Compound, Space group, Case, Method, Remark, Result
Li2Se, Immm, "Zn substituting for Li, under +0.5% of biaxial strain in the (110) plane, 12.5% Zn", B3LYP, doubtful, computed widest gap near the Fermi level 2.526 eV; net spin moment of the cell 0.000 μB; largest spin moment on one atom 0.000 μB
Si12CN15, Pm, -, HSE06@PBE, -, computed widest gap near the Fermi level 3.216 eV; computed gap between filled and empty levels 1.894 eV; largest spin moment on one atom 0.224 μB